First-principles data

With r²SCAN, we obtain for SrY5 (Amm2) a net moment of 0.7 μB/atom.